DFT results

Task: estimate the r2SCAN+rVV10 with PBEsol's Born charges and ε∞ result for BaZrO3 (perovskite, 8 f.u. cell, 1 Sc in place of Zr, 1 F in place of O) (lowest arrangement found, stress-free, space group Pm, pseudocubic axes a ≤ b ≤ c, single domain at 0 K and fixed strain) (remark: not checked against measurements; the cell is polar, so this may be a frozen ferroelectric's response; its symmetry isn't settled).
Answer: large-signal εr (E ∥ c, ±1 MV/cm) 44.9, field-induced polarization at 1 MV/cm along c (stiffer field polarity) 3.88 μC/cm², dielectric energy density at 1 MV/cm along the stiffer of the ±c directions 1.92 J/cm³, ΔPc at 1 MV/cm (E ∥ c, softer sense) 3.90 μC/cm² and stored energy density W at E = 1 MV/cm (E ∥ c, softer sense) 1.94 J/cm³

Q: What does DFT (PBEsol) give for CaTiO3 (perovskite, 8 f.u. cell, 1 Sr in place of Ca, 1 Zr in place of Ti) (one quasi-random cell, stress-free, space group P1, pseudocubic axes a ≤ b ≤ c, single domain at 0 K and fixed strain) (remark: the same calculation in r2SCAN+rVV10 missed its lab check; the perovskite cell's tilts and polarity may come from its cation order; the cell is polar, so this may be a frozen ferroelectric's response; r2SCAN+rVV10 overestimates undoped CaTiO3's permittivity)?
A: The effective dielectric constant along the a axis over a ±1 MV/cm field range is 180, the induced dipole moment per unit volume along a at 1 MV/cm (stiffer bias polarity) is 15.04 μC/cm², the energy storage density at 1 MV/cm along the a axis, in the stiffer sense is 5.47 J/cm³, the a-axis polarisation induced by a field of 1 MV/cm in the more polarisable sense is 16.58 μC/cm² and the a-axis stored energy density U at 1 MV/cm for the softer polarity is 4.82 J/cm³.

Q: What does DFT (LDA) give for perovskite-type CaTiO3 in which lead replaces 1 of the calcium atoms in 8 formula units (stress-free, space group Pm, pseudocubic axes a ≤ b ≤ c, single domain at 0 K and fixed strain) (remark: the same calculation in r2SCAN+rVV10 missed its lab check; the perovskite cell's tilts and polarity may come from its cation order; the cell is polar, so this may be a frozen ferroelectric's response; r2SCAN+rVV10 overestimates undoped CaTiO3's permittivity)?
A: The effective dielectric constant along the a axis over a ±1 MV/cm field range is 156, the ΔPa at E = 1 MV/cm is 13.72 μC/cm² and the energy-storage density W at E = 1 MV/cm (E ∥ a) is 5.99 J/cm³.

Q: What does DFT (PBEsol) give for rutile TiO2 with 4 Mg for Ti and 8 Sb for Ti in 12 formula units (lowest arrangement found, stress-free, space group P42/mnm, the ideal rutile cell's axes a ≤ b, single domain at 0 K and fixed strain) (remark: the same calculation in r2SCAN+rVV10 missed its lab check; undoped rutile TiO2 comes out much too soft)?
A: The dielectric constant along b between fields of ±1 MV/cm is 12.0, the induced dipole moment per unit volume along b in a 1 MV/cm field is 0.97 μC/cm² and the dielectric energy density at an applied field of 1 MV/cm in the b direction is 0.48 J/cm³.